DFT results

intermetallic HoCu4Cd in F-43m | r2SCAN meta-GGA | ⟨q_Bader⟩(Ho): 1.55 e | ⟨q_Bader⟩(Cu): -0.36 e | ⟨q_Bader⟩(Cd): -0.11 e
AuGe2SiP4 in Fmm2 | r2SCAN meta-GGA | DOS at E_F: 0.18 per eV per atom
intermetallic YSn3 in Cmcm | r2SCAN meta-GGA | V_zz(Y): -1.07 ×10²¹ V/m² | asymmetry parameter η of the Y EFG tensor: 0.66
LaNiIr in C2/m | r2SCAN meta-GGA | lightness (L*): 80 | a*: 0.00 | b* value: 2 | CIE 1976 a,b chroma: 2
B4Ga3O12Sn in R32 | r2SCAN meta-GGA | B/G: 2.40 | longitudinal sound velocity: 7.77 km s⁻¹ | shear wave velocity: 4.02 km s⁻¹ | mean acoustic wave velocity: 4.50 km s⁻¹ | Debye characteristic temperature: 631 K | lower limit of lattice thermal conductivity: 2.0 W/(m·K)
intermetallic Au7Sn5 in P-1 | r2SCAN meta-GGA | ⟨q_Bader⟩(Au): -0.50 e | ⟨q_Bader⟩(Sn): 0.70 e
intermetallic Zr5Ni4Al in P4/m | r2SCAN meta-GGA | lightness (L*): 79 | a*: 2 | b* value: 0.00 | CIE 1976 a,b chroma: 2
In2Li2Se3Te in C2 | r2SCAN+rVV10 | m*_DOS (electrons): 0.25 m_e | conduction band effective density of states N_c at room temperature: 3e+18 cm^-3 | energy offset of the second conduction band from the first: 1.09 eV | m_h*: 0.71 m_e | hole density-of-states effective mass: 1.1 m_e | effective density of states in the valence band at room temperature: 2.8e+19 cm^-3